Compound	Symmetry	Case	Functional	Remark	Highest zone-center phonon frequency [cm⁻¹]
rhombohedral ordered Ga0.5Al0.5N	R3m, No. 160	(11-20)-plane biaxial strain: +3%	DFT (LDA)	without LO-TO splitting	672
orthorhombic In-Au-Cu compound InAuCu	Imma, No. 74	-	PET-MAD-S 1.6 (machine-learned potential)	without LO-TO splitting	249
monoclinic zirconium platinum selenide ZrPtSe4	P2/m, No. 10	sheared by +3.38% between the [001] and [010] axes	rVV10	without LO-TO splitting	223
tetragonal ordered Al0.5Ga0.5P	P-4m2, No. 115	under uniaxial strain of -0.75% in the [110] direction	DFT (PBE)	without LO-TO splitting	425